DFT results

tetragonal Rb<sub>2</sub>CoF<sub>4</sub> (space group I4/mmm), +2% strain along the [110] axis, no transverse cell relaxation / DFT-PBEsol / net magnetization 0.4 μB per atom
monoclinic C<sub>2</sub>H<sub>6</sub>Cd (space group P2<sub>1</sub>/c), under 1 GPa pressure / M08-SO / calculated minimum direct band gap 6.834 eV
rhombohedral Ca<sub>4</sub>Co<sub>3</sub>Ir<sub>3</sub>Pb<sub>2</sub> (space group R-3m), +3% biaxial strain parallel to (0001) / SevenNet-0 (machine-learned potential) / average volume per atom 20 Å^3/atom
monoclinic Hg<sub>2</sub>TlAlCl<sub>4</sub> (space group Cm) / DFT-HSE06 (remark: doubtful: it includes the strain energy of another functional's geometry) / ΔE<sub>f</sub> -1.1 eV atom⁻¹